DFT results

BeBr₂·H₂O in Cmc2₁, orthorhombic by r2SCAN+rVV10 -> electron band mass 0.40 m_0
La₂ONBr in C2/m, monoclinic by r2SCAN -> lanthanum 5d occupation number per atom 1.5, occupied La 5d band center relative to the valence band maximum -2.18 eV, lanthanum 4f occupation number per atom 0.2, occupied La 4f band center relative to the valence band maximum -1.36 eV, oxygen 2p occupation number per atom 4.7, occupied O 2p band center relative to the valence band maximum -2.64 eV
KAcSiS₄ in P2₁/m, monoclinic by r2SCAN+rVV10 shifted to the HSE06 gap -> refractive index n for 589 nm light polarised at 30° to the c axis 2.16, nb(589 nm) 2.19, real part of the refractive index at 589 nm with the electric field 12° off the a axis 2.23
BaSi₂As₂ in P4₂mc, tetragonal by HSE06 -> theoretical minimum vertical gap between the valence and conduction bands 0.91 eV, theoretical SOC-corrected band gap 0.81 eV
CaMnSi2O6 in C2/c by r2SCAN+U -> electron band mass 0.45 m_0
Y₃Mg₃PdGa₂ in P6̄2m, hexagonal by r2SCAN -> shear modulus 41.8 GPa, Young's modulus E 104 GPa, Poisson's ratio ν 0.25, crystallographic density Dx 4.85 g/cm³, B 68.2 GPa, A^U 0.54
LaRuGe3 in I4mm by r2SCAN -> worst-axis resistivity scaling figure of merit ρ0 × λ 23.6 ×10⁻¹⁶ Ω m²
CaPdAuGa₂ in P4/nmm, tetragonal by r2SCAN -> hyperbolic bandwidth 0.00 eV, ⟨ε2^inter⟩ (800–2500 nm) 47
Mg₈RhPd₂ in Immm, orthorhombic by r2SCAN -> average atomic basin volume of magnesium from Bader analysis 7.2 Å³, average atomic basin volume of rhodium from Bader analysis 52.4 Å³, average atomic basin volume of palladium from Bader analysis 45.0 Å³
Ca₃PtAl₃Ge₂ in P6̄2m, hexagonal by r2SCAN -> enthalpy of formation -0.81 eV/atom
Mg₄IrPt₂ in R3̄m, rhombohedral by r2SCAN -> plasma energy ħω_p 4.30 eV, RMS Fermi velocity 6.93 ×10⁵ m/s, ρ0 × λ 19.4 ×10⁻¹⁶ Ω m², minimum unscreened plasma frequency 4.23 eV, highest plasma frequency ωp in any direction 4.33 eV, figure of merit ρλ along the optimal transport axis 19.2 ×10⁻¹⁶ Ω m²
Sr₄Ir₂Ga₃ in C2/m, monoclinic by r2SCAN -> N(EF) with SOC 0.51 per eV per atom
Sc₈C₃OSe₄ in R3̄m, rhombohedral by r2SCAN -> ε2 at 3 eV excluding the intraband (Drude) term 7.5, ε2 at 5 eV excluding the intraband (Drude) term 9.8
TlInAl₂Cl₈ in R3̄, rhombohedral by HSE06 -> theoretical minimum vertical gap between the valence and conduction bands 5.20 eV, theoretical SOC-corrected band gap 4.76 eV, theoretical smallest same-k valence-to-conduction gap with SOC 4.78 eV
Cu₃Ga in I4/mmm, tetragonal by r2SCAN -> shear modulus 41.3 GPa, Young's modulus E 113 GPa, Poisson's ratio ν 0.37, crystallographic density Dx 8.91 g/cm³, B 149 GPa, A^U 4.6
LaPdSn₃ in I4mm, tetragonal by r2SCAN -> principal component of the electric field gradient at the lanthanum site -0.71 ×10²¹ V/m², (Vxx − Vyy)/Vzz at the La site 0.00, absolute value of eQV_zz/h at the lanthanum nucleus 3.54 MHz, highest nuclear quadrupole resonance frequency of lanthanum 0.758 MHz, principal component of the electric field gradient at the palladium site -1.81 ×10²¹ V/m², (Vxx − Vyy)/Vzz at the Pd site 0.00